According to RPBE on r2SCAN geometries, one impact of a neutral 25 eV Br atom on Br/Si(100)-(2×1) (two Br per dimer, one on each atom) (incidence normal to the surface, impact site 0.1 Å from the uppermost Si atom, passing 0.77 Å from Br sitting 2.1 Å above the top and 0.10 Å from Si sitting at the top, target at 0 K, taken at the strongest force on the projectile) (remark: not checked against measurements; one trajectory, not a mean) has a potential energy (relative to the slab at rest and the projectile far away) of 10.57 eV. According to r2SCAN+rVV10 on r2SCAN geometries, one impact of a neutral 25 eV Ar atom on β-Si₃N₄(0001) (6.0 NH₂, 6.0 NH per nm²) after NH₂ → F exchange at 4.0 per nm² (incident along the normal, aimed at a point 0.1 Å from the highest Si atom, on a line that passes 0.54 Å from H 0.8 Å above the top and 0.95 Å from N at the top, slab at 0 K, at the moment of the greatest force on the projectile) (remark: not checked against measurements; one trajectory, not a mean) has a potential energy (relative to the slab at rest and the projectile far away) of 14.71 eV. At the PBEsol on r2SCAN geometries level, one impact of a neutral 25 eV Ar atom on unterminated α-Al₂O₃(0001) (incident along the normal, aimed at a point 0.1 Å from the highest Al atom, on a line that passes 0.10 Å from Al at the top and 1.61 Å from O 0.1 Å below the top, slab at 0 K, at the moment of the greatest force on the projectile) (remark: not checked against measurements; one trajectory, not a mean) shows a potential energy (relative to the slab at rest and the projectile far away) of 12.18 eV. At the DFT-r2SCAN level, one impact of a neutral 75 eV Ar atom on monolayer of MoS2 (incident along the normal, aimed at a point 0.1 Å from the highest atom, which is S, on a line that passes 0.10 Å from S at the top and 1.73 Å from Mo 1.6 Å below the top, slab at 0 K, at the moment of the greatest force on the projectile) (remark: not checked against measurements; one trajectory, not a mean) shows a potential energy (relative to the slab at rest and the projectile far away) of 34.44 eV. According to RPBE on r2SCAN geometries, one impact of a neutral 25 eV Xe atom on free monolayer of h-BN (incident along the normal, aimed at a point 0.1 Å from the highest B atom, on a line that passes 0.10 Å from B at the top and 1.38 Å from N at the top, slab at 0 K, at the moment of the greatest force on the projectile) (remark: not checked against measurements; one trajectory, not a mean) has a potential energy (relative to the slab at rest and the projectile far away) of 8.74 eV. At the r2SCAN+rVV10 on r2SCAN geometries level, one impact of a neutral 25 eV Ar atom on initially bare TiN(100), after 11.2 exchanges per nm² of N for 2 O (incident along the normal, on a line that passes 1.72 Å from O 0.4 Å above the top and 1.61 Å from O 0.2 Å above the top, slab at 0 K, at the moment of the greatest force on the projectile) (remark: not checked against measurements; one trajectory, not a mean) shows a potential energy (relative to the slab at rest and the projectile far away) of 13.08 eV. According to DFT-r2SCAN, one impact of a neutral 50 eV Ar atom on monoclinic HfO₂(-111) hydroxylated with 2.3 nm⁻² terminal and 2.3 nm⁻² bridging OH, then with 3.1 nm⁻² of the OH exchanged for Cl (along the surface normal, aiming point 0.1 Å from the uppermost Hf atom, trajectory missing O at the top by 1.87 Å and Hf 1.0 Å below the top by 0.10 Å, 0 K slab, at the instant of maximum force on the projectile) (remark: not checked against measurements; the pseudopotentials make the closest collision's repulsion too high; one trajectory, not a mean) has a potential energy (relative to the slab at rest and the projectile far away) of 40.55 eV. At the r2SCAN+rVV10 on r2SCAN geometries level, one impact of a neutral 50 eV Ar atom on Cl-terminated Si₀.₅Ge₀.₅(100)-(2×1) (one Cl per dimer atom) (impinging normally, impact parameters 1.58 Å (Cl, 1.9 Å above the top) and 1.82 Å (Si, 2.5 Å below the top), slab 0 K, at the peak-force instant for the projectile) (remark: not checked against measurements; one trajectory, not a mean) shows a potential energy (relative to the slab at rest and the projectile far away) of 27.78 eV.